1. B4C (Cm), Te on C's site, on the 2a site with 6 B neighbours at a mean 1.74 Å: hybrid DFT (HSE06) minimum Te–B interatomic distance in charge state +2 1.96 Å, magnitude of the Te displacement from its lattice site for defect charge +2 0.27 Å, minimum Te–B interatomic distance in charge state 0 2.00 Å, magnitude of the Te displacement from its lattice site for defect charge 0 0.37 Å, minimum Te–B interatomic distance in charge state -2 2.06 Å, magnitude of the Te displacement from its lattice site for defect charge -2 0.99 Å